Calculated properties

Task: estimate the PBEsol result for monoclinic Cl4HgK2 (001) [C2/m] (20.6 Å thin film).
Answer: electron affinity χ 3.25 eV

Task: estimate the ωB97X result for tetragonal CuGaSe2 [I-42m].
Answer: computed energy band gap 6.50 eV
Experiment gives CuGaSe2 (chalcopyrite, I-42d) a band gap of 1.68 eV (300 K).

Task: estimate the PBEsol result for a Sn dopant on an Al site (SnAl) (site 1 of 3) in tetragonal AgAl5 [P4/mmm] (1 in every 20 substituted) (remark: doubtful).
Answer: density of states N(E) averaged over approximately EF ± 0.4 eV 0.357 states/eV per atom

Task: estimate the r2SCAN result for trigonal Ag2AuIn (11-20) [P-3m1] (9.1 Å thin film).
Answer: mean nearest-neighbor separation 2.811 Å, film thickness (nucleus to nucleus) 8.411 Å and shortest nearest-neighbor distance 2.753 Å

Q: What does PBEsol give for Na substituting for Co in L12 TaCo3 [Pm-3m] (1 in 24)?
A: The lattice parameter along the a axis is 3.610 Å, the average distance from the dopant site to its 12 nearest neighbors is 2.628 Å and the relative change in volume per atom is 1.890 %.

Task: estimate the HSE06 result for a neutral Sn-on-Pb antisite (SnPb) (site 3 of 6) in monoclinic ordered Pb3SnSe3.5Te0.5 [Pm] (supercell of 32 atoms).
Answer: computed largest energy gap near the Fermi level 0.559 eV and computed electronic gap between occupied and empty levels 0.559 eV

Q: What does PBEsol give for tetragonal Ga2Ni5Si (100) [I4/mmm] (5.4 Å thin film)?
A: The density of states N(E) averaged over approximately EF ± 0.2 eV is 0.833 states/eV per atom.

Q: What does r2SCAN+rVV10+SOC give for orthorhombic Co2Te2Y7 [Imm2]?
A: The density of states N(E) averaged over approximately EF ± 0.4 eV is 0.854 states/eV per atom.